Calculated properties

r2SCAN+U run on CrTiMoO6 (P4_2nm, #102) finished: effective density of valence states at 300 K = 2.5e+20 per cm³, distance to the next valence band of its spin = 0.00 eV, distance to the valence top of the other spin = 0.78 eV
r2SCAN run on ScZrTi2As2 (I4mm, #107) finished: bulk modulus = 127 GPa
r2SCAN run on Ti6ZnAl (P4/mmm, #123) finished: net magnetic moment = 0.00 μB/atom
HSE06 run on RbTl2InCl6 (R-3, #148) finished: calculated least direct gap = 4.94 eV, calculated band gap with spin-orbit coupling = 4.73 eV, calculated least direct gap with spin-orbit coupling = 4.73 eV
r2SCAN run on BaCaSn2 (Cmcm, #63) (remark: metallic, and in good metals electrons carry most of the heat) finished: bulk over shear modulus = 1.52, longitudinal sound speed = 3.61 km/s, transverse sound speed = 2.14 km/s, mean sound speed = 2.37 km/s, Debye temperature = 217 K, minimum lattice thermal conductivity = 0.42 W/(m K)
r2SCAN+U run on SrCo(SO4)2 (R-3) finished: bulk over shear modulus = 1.70, longitudinal sound speed = 5.50 km/s, transverse sound speed = 3.15 km/s, mean sound speed = 3.50 km/s, Debye temperature = 459 K, minimum lattice thermal conductivity = 1.3 W/(m K)
r2SCAN shifted to the HSE06 gap run on BaGeIrO6 (P312, #149) finished: calculated onset above band gap = 0.08 eV, onset of direct absorption at 10 per μm = 2.02 eV, direct absorption at 589 nm = 12 per μm, efficiency of an ideal solar cell 0.5 μm thick by direct absorption = 26.4 %
r2SCAN with spin–orbit coupling run on SrCeBr6 (C2/c, #15) finished: r2SCAN gap with the coupling = 1.31 eV
r2SCAN+rVV10 run on La6AsP2S3 (C2/m, #12) finished: elastic constant (C46) = -11.0 GPa
r2SCAN run on MnTiSe3 (C2/m, #12) finished: calculated band gap = 0.08 eV
r2SCAN run on Y4TiIr5 (P4/mmm, #123) finished: wavelength (dip in reflectance) = 420 nm, reflectance (dip in reflectance) = 41 %
r2SCAN run on Sc5Rh6Sn (Cmmm, #65) finished: volume = 16.5 Å³/atom
r2SCAN run on Sc6SbSe2S3 (C2/m, #12), Sb-121 Mossbauer data finished: isomer shift against InSb (Sb) = 1.50 mm/s, quadrupole coupling (Sb) = -1.50 mm/s, field gradient Vzz (Sb) = 3.43 ×10²¹ V/m², field gradient's asymmetry (Sb) = 0.20
r2SCAN+U run on Mn6O7F5 (Amm2, #38) finished: Curie Weiss temperature = -97 K
r2SCAN+rVV10 run on K3Ga2As2 (Immm, #71) finished: nearest neighbours (Ga–Ga) = 2.40 Å, nearest neighbours (Ga–As) = 2.44 Å, nearest neighbours (K–As) = 3.44 Å, nearest neighbours (K–Ga) = 3.52 Å
r2SCAN run on ScZn5 (C2/m) finished: unscreened plasma energy of free electrons = 5.95 eV, least unscreened plasma energy over polarisations = 5.38 eV, lowest plasmon = 13.23 eV, plasmonic quality −ε1/ε2 at 633 nm = 0.20, sunlight absorbed by an opaque piece = 36 %, daylight through a 10 nm film = 25 %
r2SCAN run on Zr3NbCo8 (R3m) finished: log moment slope with log volume = 1.58, hydrostatic bulk modulus = 175 GPa
r2SCAN run on TlSi3BO8 (P-1) finished: electron density of states mass = 5.3 m_e, effective density of conduction states at 300 K = 3.1e+20 per cm³, distance to the next conduction band = 0.81 eV, hole mass = 5.8 m_e, hole density of states mass = 6.8 m_e, effective density of valence states at 300 K = 4.5e+20 per cm³
r2SCAN run on La5Ge4 (Pnma, #62) finished: elastic constant (C44) = 33.1 GPa, elastic constant (C55) = 25.5 GPa, elastic constant (C66) = 12.1 GPa
r2SCAN run on Mg3Pd2Al9 (Immm, #71) finished: interband ε2 (0.5 eV) = 64, interband ε2 (0.75 eV) = 50, interband ε2 (1 eV) = 39, interband ε2 (1.25 eV) = 38, interband ε2 (1.5 eV) = 44, interband ε2 (2 eV) = 37
r2SCAN run on Rb2Co2RhS4 (Fmmm, #69) finished: electron density of states mass = 1.2 m_e, effective density of conduction states at 300 K = 3.4e+19 per cm³, distance to the next conduction band of its spin = 0.51 eV, distance to the conduction bottom of the other spin = 0.46 eV, hole mass = 3.8 m_e, hole density of states mass = 4.0 m_e
r2SCAN+rVV10 shifted to the HSE06 gap run on Rb4Y3ScS8 (R-3m, #166) finished: onset of direct absorption at 1 per μm = 3.70 eV, calculated onset above band gap = 0.62 eV, onset of direct absorption at 10 per μm = 3.84 eV, direct absorption at 589 nm = 0.00 per μm, efficiency of an ideal solar cell 0.5 μm thick by direct absorption = 1.0 %
r2SCAN+rVV10 run on Cu2SnTe3 (Imm2) finished: shear modulus = 23.2 GPa, Young's modulus = 61.1 GPa, Poisson ratio = 0.31, density = 6.16 g/cm³, hydrostatic bulk modulus = 54.5 GPa, universal anisotropy index = 0.78; vs lab value: Cu2SnTe3 (cubic, F-43m): density 6.29 g/cm³ (calculated from X-ray cell)
r2SCAN+rVV10 run on C9H17B10NO (P-1, #2) finished: hole mass (at 20° from b) = 14 m_e, hole mass (at 28° from the normal to the bc plane) = 33 m_e